r2SCAN50 gives Ga6Al9As2P10Sb3 [#5] (middle pair) (remark: doubtful: it includes the strain energy of another functional's geometry) an E(pair) − E(isolated defects) of 0.027 eV.
DFT-HSE06 gives a Mn atom occupying an Al lattice site (Mn_Al) (next to 8 Al and 4 Ti) in TiAl2 [#141] (substitution level 1/16) (remark: doubtful: it includes the strain energy of another functional's geometry) a substitution energy E_sub of 0.8 eV.
DFT-r2SCAN gives a Bi atom occupying a Ni lattice site (Bi_Ni) in La2NiPtO6 [#12] (substitution level 1/4) (remark: not the ground state) an a of 9.951 Å, a b of 5.600 Å, a c-axis lattice parameter of 5.747 Å, an average bond length at the dopant site (6 nearest neighbors) of 2.240 Å and a relative change in mean atomic volume of 5.231 %.
DFT-r2SCAN gives InGaAl3P5 [#44] an average volume per atom of 21 Å³ per atom.
DFT-PBEsol predicts that Fe4PtPd3 [#65] has a DOS within ~0.4 eV of E_F of 0.744 states/eV per atom, a spin polarisation in the vicinity of the Fermi level of -49.37 % and a maximum site-projected spin moment of 2.934 Bohr magnetons.
SevenNet-0+D3(BJ) (machine-learned potential) predicts that Ca2HFBr2 [P-4m2] has an arithmetic mean of the Voigt and Reuss shear moduli of 17.26 GPa, a VRH-averaged elastic modulus E of 43.40 GPa, a c11 of 82.95 GPa, a c12 of 25.59 GPa, a c13 of 26.29 GPa and a c33 of 22.10 GPa.
DFT-r2SCAN gives As substituting for P in Ag2HPS4 [P1] (1 in 4) an a of 5.575 Å, a b of 5.628 Å, a c-axis lattice parameter of 6.338 Å, an average bond length at the dopant site (4 nearest neighbors) of 2.200 Å and a relative change in mean atomic volume of 1.175 %.
optB86b-vdW gives a free-standing 2D crystal of germanium monotelluride [#156] (1-layer) a computed band-gap energy of 1.8 eV. Experimentally, bulk GeTe (R3m) has an optical gap of 0.8 eV (crystalline, approximate absorption edge, probably Burstein-shifted above the true gap).
DFT-r2SCAN gives RbCu2I3 [Pnma] an average volume per atom of 35 Å³ per atom.
DFT-r2SCAN gives Sc5Ru [P-1] a Debye temperature from elastic wave velocities of 352.6 K.
DFT-PBEsol gives a Cr atom occupying a Mo lattice site (Cr_Mo) (site 2 of 4) in VMo7 [#123] (substitution level 1/28) a substitution energy E_sub of 0.3 eV.
DFT-PBEsol gives the (10-10) MgZr6Bi2 surface [#189] (6.7-Å-thick slab) a vacuum work function of 3.7 eV.
rVV10 predicts that the (100) surface of IrB2 [Pmmn] (7.8 Å film) has a DOS within ~0.2 eV of E_F of 0.244 states/eV per atom.
HISS+SOC gives the (11-20) TiTaZnC surface [#160] (4.6-Å-thick slab) a DOS within ~0.2 eV of E_F of 0.479 states/eV per atom.
DFT-r2SCAN gives Ti3SnC [#63] an a of 3.173 Å, a b of 11.42 Å and a c-axis lattice parameter of 8.514 Å.
DFT-r2SCAN predicts that ZrTa2NbN4 [#187] has a DOS within ~0.4 eV of E_F of 0.243 states/eV per atom.
DFT-HSE06 gives a Pb atom occupying an As lattice site (Pb_As) (8-fold site) in Ta2As3P [#12] (substitution level 1/18) a DOS within ~0.4 eV of E_F of 0.153 states/eV per atom.
MEAM (force field) predicts that FeMn2CoNi8 [#162] has a bulk modulus B of 179 GPa.
HSEsol gives the (010) HgZnS2 surface [#26] (20.7-Å-thick slab) a computed lowest direct bandgap of 1.749 eV.
DFT (LDA) gives ScPt5Sb [#123] (remark: doubtful: the average over energy may be far from the value at the Fermi level itself, and can even change the other way) a DOS within ~0.4 eV of E_F of 0.260 states/eV per atom.
HISS gives the (110) Sc2Cu2Sn surface [#65] (15.8-Å-thick slab) a DOS within ~0.2 eV of E_F of 0.527 states/eV per atom.
DFT-HSE06 predicts that the (11-20) HfTe surface [#187] (9.2-Å-thick slab) has a computed band-gap energy of 0.0 eV.
DFT-r2SCAN predicts that a Nb atom occupying a vanadium lattice site (Nb_V) in TaVPt6 [#123] (substitution level 1/4) has a total magnetic moment per cell of 8.031 Bohr magnetons and a maximum site-projected spin moment of 2.319 Bohr magnetons.
DFT-PBEsol predicts that a Mn atom occupying a Ni lattice site (Mn_Ni) in Rh3NiZn4 [#123] (substitution level 1/4) has a DOS within ~0.4 eV of E_F of 0.628 states/eV per atom, a spin polarisation in the vicinity of the Fermi level of -8.21 %, a total magnetic moment per cell of 3.998 Bohr magnetons and a maximum site-projected spin moment of 3.481 Bohr magnetons.
DFT-PBEsol gives AuCuIn [#139] a ΔE_f of -0.1 eV per atom.
DFT-HSE06 predicts that Al2NP [Pmn21] has a computed band-gap energy of 1.1 eV.
HSE03 gives a free-standing 2D crystal of NbTi2Mo2S10 [#8] (1-layer) a computed band-gap energy of 0.0 eV.
r2SCAN-L predicts that Fe5GaAl2 [I4/mmm] has a DOS within ~0.4 eV of E_F of 1.002 states/eV per atom, a spin polarisation in the vicinity of the Fermi level of -35.72 % and a maximum site-projected spin moment of 2.319 Bohr magnetons.
DFT-r2SCAN gives the (010) surface of Ca3YZr2N6 [C2/m] (15.1 Å film) a computed band-gap energy of 0.0 eV.
PET-OMat-S (machine-learned potential) gives the (010) surface of CuHgInTe3 [Cm] (8.9 Å film) a surface energy σ of 0.2 J/m2.
optB88-vdW gives a free-standing 2D crystal of WSnS2Te2 [#8] (1-layer) (remark: doubtful) a vacuum work function of 5.5 eV.
DFT-r2SCAN predicts that Zr4AsSe2S3 [C2/m] has a ρ_calc of 5.203 g/cc, a mean nearest-neighbor separation of 2.604 Å, an a of 16.17 Å, a b of 3.736 Å, a c-axis lattice parameter of 7.514 Å and a β (conventional cell) of 102.6 deg.